Q: What does LDA give for wurtzite CdSe in P63mc (remark: doubtful: it includes the strain energy of another functional's geometry)?
A: The enthalpy of formation is -0.5 eV atom⁻¹.
In experiments on it, the formation enthalpy is -146.8 kJ/mol (α, 298.15 K, Knudsen/torsion effusion).

Q: What does revTPSS give for PtSiZr in F-43m?
A: The enthalpy of formation is -1.0 eV atom⁻¹.

Q: What does PET-MAD-S 1.6 (machine-learned potential) give for CMoSiW in P3m1?
A: The enthalpy of formation is -0.1 eV atom⁻¹.

Task: estimate the PET-OMAD-S (machine-learned potential) result for CdPbSnSe3 in P3m1.
Answer: enthalpy of formation -0.5 eV atom⁻¹

Task: estimate the MACE-MPA-0 (machine-learned potential) result for CsCl-type MnV.
Answer: enthalpy of formation -0.3 eV atom⁻¹

Q: What does PET-OMAD-S (machine-learned potential) give for BaGeHSc in P-6m2?
A: The enthalpy of formation is -0.6 eV atom⁻¹.

Q: What does PBEsol give for H₃Tl in Pm-3m?
A: The enthalpy of formation is 0.5 eV atom⁻¹.

Q: What does PET-OMAD-S (machine-learned potential) give for CHfMoN in P3m1?
A: The enthalpy of formation is -0.7 eV atom⁻¹.